First-principles data

- Cs3Li2PuCl9 (space group P-3m1): r2SCAN+rVV10 electron effective mass m* 37.00 m₀
- vanadium tungsten oxide (V2WO8) (space group #8): r2SCAN electron effective mass m* 1.40 m₀
- bismuth aluminum ruthenium oxide (BiAlRuO6) (space group #102): r2SCAN electron effective mass m* 0.42 m₀
- strontium actinium uranium nitride (Sr3Ac2UN6) (space group #12): r2SCAN electron effective mass m* 2.70 m₀
- BaMgGeS4 (space group P21/m): r2SCAN+rVV10 electron effective mass m* 0.82 m₀
- Ba2 S1 Se3 (space group #1): r2SCAN+rVV10 electron effective mass m* 0.26 m₀
- Na2TiWO6 (space group P4mm): r2SCAN electron effective mass m* 0.50 m₀
- thallium tungsten fluoride (Tl3WF6) (space group #12): r2SCAN+U electron effective mass m* 0.60 m₀
- Cl1 O8 Se2 Y3 (space group #62): r2SCAN electron effective mass m* 3.00 m₀
- CaZnCl4 (space group I41/a): r2SCAN electron effective mass m* 0.53 m₀
- tristrontium tungstate (space group #12): r2SCAN electron effective mass m* 1.10 m₀
- magnesium iron vanadium oxide (Mg3Fe4V6O24) (space group #2): r2SCAN+U electron effective mass m* 28.00 m₀